First-principles data

According to r²SCAN shifted to the HSE06 gap, KAg2GeF8 (space group P-1) has a refractive index n (λ → ∞) of 1.88, an optical dielectric constant of 3.53, an optical birefringence (λ → ∞) of 0.860, a birefringence (λ = 589 nm) of 0.907, a lowest photon energy with direct absorption coefficient α<sub>dir</sub> ≥ 1 μm⁻¹ of 1.39 eV and a calculated energy difference ΔE (absorption onset minus band gap) of 0.00 eV.

At the r²SCAN+rVV10 shifted to the HSE06 gap level, NpI<sub>3</sub>Br (space group Cmcm) shows a refractive index n (λ → ∞) of 2.17, an optical dielectric constant of 4.72, an index of refraction at 589 nm of 2.51, an optical birefringence (λ → ∞) of 0.233, a birefringence (λ = 589 nm) of 0.539 and a lowest photon energy with direct absorption coefficient α<sub>dir</sub> ≥ 1 μm⁻¹ of 2.07 eV.

According to r²SCAN+U shifted to the HSE06 gap, Y<sub>2</sub>FeNpO<sub>8</sub> (space group Cmmm) has a refractive index n (λ → ∞) of 2.18, an optical dielectric constant of 4.75, an index of refraction at 589 nm of 2.29, an optical birefringence (λ → ∞) of 0.251, a birefringence (λ = 589 nm) of 0.297 and a lowest photon energy with direct absorption coefficient α<sub>dir</sub> ≥ 1 μm⁻¹ of 2.81 eV.

According to r²SCAN shifted to the HSE06 gap, Ca<sub>3</sub>WO<sub>5</sub>Cl<sub>2</sub> (space group Pnma) has a refractive index n (λ → ∞) of 1.84, an optical dielectric constant of 3.39, an index of refraction at 589 nm of 1.87, an optical birefringence (λ → ∞) of 0.012, a birefringence (λ = 589 nm) of 0.017 and a V-number of 40.

At the r²SCAN shifted to the HSE06 gap level, Ca<sub>5</sub>PbS<sub>6</sub> (space group C2/m) shows a refractive index n (λ → ∞) of 2.29, an optical dielectric constant of 5.24, an index of refraction at 589 nm of 2.40, an optical birefringence (λ → ∞) of 0.003, a birefringence (λ = 589 nm) of 0.004 and a V-number of 17.

At the r²SCAN+rVV10 shifted to the HSE06 gap level, C<sub>18</sub>H<sub>16</sub>N<sub>4</sub>O<sub>2</sub>S (space group P1) shows a refractive index n (λ → ∞) of 1.82, an optical dielectric constant of 3.30, an index of refraction at 589 nm of 1.87, an optical birefringence (λ → ∞) of 0.203, a birefringence (λ = 589 nm) of 0.218 and a V-number of 21.

At the r²SCAN+U+rVV10 shifted to the HSE06 gap level, InVBr3 (space group Pnma) shows a refractive index n (λ → ∞) of 2.23, an optical dielectric constant of 4.98, an index of refraction at 589 nm of 2.37, an optical birefringence (λ → ∞) of 0.056, a birefringence (λ = 589 nm) of 0.122 and a lowest photon energy with direct absorption coefficient α<sub>dir</sub> ≥ 1 μm⁻¹ of 2.46 eV.

According to r²SCAN+rVV10 shifted to the HSE06 gap, RbCeScSe5 (space group Cmcm) has a refractive index n (λ → ∞) of 2.75, an optical dielectric constant of 7.57, an index of refraction at 589 nm of 3.35, an optical birefringence (λ → ∞) of 0.194, a birefringence (λ = 589 nm) of 0.482 and a lowest photon energy with direct absorption coefficient α<sub>dir</sub> ≥ 1 μm⁻¹ of 1.54 eV.

At the r²SCAN shifted to the HSE06 gap level, K<sub>2</sub>ZrTe<sub>3</sub>O<sub>12</sub> (space group R-3m) shows a refractive index n (λ → ∞) of 1.80, an optical dielectric constant of 3.26, an index of refraction at 589 nm of 1.84, an optical birefringence (λ → ∞) of 0.043, a birefringence (λ = 589 nm) of 0.049 and a V-number of 32.

At the r²SCAN+rVV10 shifted to the HSE06 gap level, NaCrGeS3 (space group P21/m) shows a refractive index n (λ → ∞) of 2.76, an optical dielectric constant of 7.61, an index of refraction at 589 nm of 3.28, an optical birefringence (λ → ∞) of 0.400, a birefringence (λ = 589 nm) of 0.784 and a lowest photon energy with direct absorption coefficient α<sub>dir</sub> ≥ 1 μm⁻¹ of 1.90 eV.

At the r²SCAN shifted to the HSE06 gap level, IrSi3P2 (space group P1) shows a refractive index n (λ → ∞) of 3.66, an optical dielectric constant of 13.4, an index of refraction at 589 nm of 4.50, an optical birefringence (λ → ∞) of 0.193, a birefringence (λ = 589 nm) of 0.746 and a lowest photon energy with direct absorption coefficient α<sub>dir</sub> ≥ 1 μm⁻¹ of 1.86 eV.

According to r²SCAN shifted to the HSE06 gap, Ra<sub>3</sub>Y<sub>2</sub>O<sub>5</sub>Cl<sub>2</sub> (space group I4/mmm) has a refractive index n (λ → ∞) of 1.89, an optical dielectric constant of 3.57, an index of refraction at 589 nm of 1.92, an optical birefringence (λ → ∞) of 0.005, a birefringence (λ = 589 nm) of 0.005 and a V-number of 41.

According to r²SCAN shifted to the HSE06 gap, Er2CrS4 (space group Pca21) has a refractive index n (λ → ∞) of 2.79, an optical dielectric constant of 7.78, an index of refraction at 589 nm of 2.71, an optical birefringence (λ → ∞) of 0.367, a birefringence (λ = 589 nm) of 1.484 and a lowest photon energy with direct absorption coefficient α<sub>dir</sub> ≥ 1 μm⁻¹ of 1.49 eV.

At the r²SCAN shifted to the HSE06 gap level, Li<sub>3</sub>CeSc<sub>2</sub>Se<sub>6</sub> (space group C2/m) shows a refractive index n (λ → ∞) of 2.31, an optical dielectric constant of 5.35, an index of refraction at 589 nm of 2.41, an optical birefringence (λ → ∞) of 0.111, a birefringence (λ = 589 nm) of 0.135 and a lowest photon energy with direct absorption coefficient α<sub>dir</sub> ≥ 1 μm⁻¹ of 2.78 eV.

According to r²SCAN shifted to the HSE06 gap, Ca<sub>4</sub>CdF<sub>10</sub> (space group R-3m) has a refractive index n (λ → ∞) of 1.49, an optical dielectric constant of 2.21, an index of refraction at 589 nm of 1.50, an optical birefringence (λ → ∞) of 0.001, a birefringence (λ = 589 nm) of 0.001 and a V-number of 94.

According to r²SCAN+rVV10 shifted to the HSE06 gap, ordered Sr<sub>0.75</sub>Ca<sub>0.25</sub>Po (space group Cmmm) has a refractive index n (λ → ∞) of 2.51, an optical dielectric constant of 6.31, an index of refraction at 589 nm of 2.76, an optical birefringence (λ → ∞) of 0.001, a birefringence (λ = 589 nm) of 0.002 and a lowest photon energy with direct absorption coefficient α<sub>dir</sub> ≥ 1 μm⁻¹ of 2.68 eV.

According to r²SCAN+rVV10 shifted to the HSE06 gap, Na<sub>4</sub>ZnAs<sub>2</sub> (space group R-3m) has a refractive index n (λ → ∞) of 2.46, an optical dielectric constant of 6.04, an index of refraction at 589 nm of 2.92, an optical birefringence (λ → ∞) of 0.584, a birefringence (λ = 589 nm) of 0.915 and a lowest photon energy with direct absorption coefficient α<sub>dir</sub> ≥ 1 μm⁻¹ of 1.86 eV.

According to r²SCAN+rVV10 shifted to the HSE06 gap, C<sub>5</sub>H<sub>3</sub>BrO<sub>2</sub> (space group P2<sub>1</sub>/c) has a refractive index n (λ → ∞) of 1.81, an optical dielectric constant of 3.29, an index of refraction at 589 nm of 1.87, an optical birefringence (λ → ∞) of 0.336, a birefringence (λ = 589 nm) of 0.363 and a V-number of 17.

According to r²SCAN shifted to the HSE06 gap, LiCdGaF<sub>6</sub> (space group P-31c) has a refractive index n (λ → ∞) of 1.48, an optical dielectric constant of 2.18, an index of refraction at 589 nm of 1.48, an optical birefringence (λ → ∞) of 0.005, a birefringence (λ = 589 nm) of 0.005 and a V-number of 88.

At the r²SCAN shifted to the HSE06 gap level, SrBeGe<sub>2</sub>O<sub>6</sub> (space group C2/c) shows a refractive index n (λ → ∞) of 1.70, an optical dielectric constant of 2.88, an index of refraction at 589 nm of 1.72, an optical birefringence (λ → ∞) of 0.038, a birefringence (λ = 589 nm) of 0.041 and a V-number of 51.

According to r²SCAN+rVV10 shifted to the HSE06 gap, C<sub>2</sub>H<sub>5</sub>NaO<sub>6</sub>P<sub>2</sub>Zn (space group P2<sub>1</sub>/c) has a refractive index n (λ → ∞) of 1.59, an optical dielectric constant of 2.54, an index of refraction at 589 nm of 1.61, an optical birefringence (λ → ∞) of 0.027, a birefringence (λ = 589 nm) of 0.028 and a V-number of 69.

According to r²SCAN shifted to the HSE06 gap, KMnS<sub>2</sub> (space group C2/c) has a refractive index n (λ → ∞) of 2.21, an optical dielectric constant of 4.88, an index of refraction at 589 nm of 1.99, an optical birefringence (λ → ∞) of 0.539, a birefringence (λ = 589 nm) of 0.723 and a lowest photon energy with direct absorption coefficient α<sub>dir</sub> ≥ 1 μm⁻¹ of 1.56 eV.

At the r²SCAN shifted to the HSE06 gap level, Rb<sub>2</sub>LiGdF<sub>6</sub> (space group Fm-3m) shows a refractive index n (λ → ∞) of 1.47, an optical dielectric constant of 2.17, an index of refraction at 589 nm of 1.48, a V-number of 100, a lowest photon energy with direct absorption coefficient α<sub>dir</sub> ≥ 1 μm⁻¹ of 9.04 eV and a calculated energy difference ΔE (absorption onset minus band gap) of 0.15 eV.

At the r²SCAN+U+rVV10 shifted to the HSE06 gap level, FeF<sub>6</sub> (space group C2/c) shows a refractive index n (λ → ∞) of 1.64, an optical dielectric constant of 2.68, an index of refraction at 589 nm of 1.69, an optical birefringence (λ → ∞) of 0.296, a birefringence (λ = 589 nm) of 0.332 and a V-number of 12.